First-principles data

Si(111), with one H on each top Si atom, band of the N-C stretch of CH3 bonded to N (mixed with the C-C stretch of CH3 bonded to C; 3 modes per cell) at the reacting site after the step Si-H* + Hf(NEtMe)4 → Si-Hf(NEtMe)3* + HNEtMe, 1.2 nm² cell
functional: PBEsol
remark: the product may have lower forms
harmonic vibrational frequency (intensity-weighted average): 977 cm-1

pair of neutral Sr and Pt atoms in vacuum, pair energy minus the sum of the isolated-atom energies, lowest state found
functional: scalar-relativistic Hartree-Fock
remark: not checked against measurements; lacks spin-orbit coupling, which matters here
interaction potential at an internuclear distance of 1.8 Å: 5.708 eV
interaction potential at an internuclear distance of 2 Å: 1.877 eV
interaction potential at an internuclear distance of 2.2 Å: 0.300 eV

α-cristobalite SiO2(101) with 4.9 single silanols per nm², reaction O-Ru(EtCp)* + H2 → O-RuH* + EtCpH (co-reactant's ligand exchange; following O-H* + Ru(EtCp)(dmpd) → O-Ru(EtCp)* + Hdmpd; the grafted Ru is bonded to one O and one OH of the surface; dmpd = 2,4-dimethylpentadienyl), 1.63 nm² cell
functional: RPBE//r2SCAN+rVV10
remark: r2SCAN+rVV10 missed its lab check on barriers; a higher saddle may lie on the way; a lower path may exist; a spin crossing wasn't calculated; the products lie above the transition state; the reference surface relaxed to a lower form; the saddle covers only part of the step
activation barrier from the adsorbed state: 0.07 eV
ΔE‡ measured from the infinitely separated reactants: 0.02 eV
overall energy barrier including desorption (largest rise from any state to a later one): 2.44 eV

amorphous In-Ga-Zn oxide (In:Ga:Zn = 3:2:1), O atom (neighbours Ga at 1.81 Å (which has 4 O), Zn at 1.98 Å (5 O), In at 2.09 Å (5 O); 2.96 Å from the defect) at an O vacancy (charge +2; the missing O was bonded to 3 In and 1 Ga; nearest metals Ga at 2.1 Å, In at 2.3 Å, In at 2.4 Å, In at 2.8 Å and Zn at 2.9 Å)
functional: r²SCAN
remark: such values missed their lab check; a learned potential made the glass; includes a lasting rearrangement of the glass; the sign means little, as η is near 1
electric quadrupole coupling constant C_Q of the O-17 nucleus: -4.79 MHz
η_Q: 0.93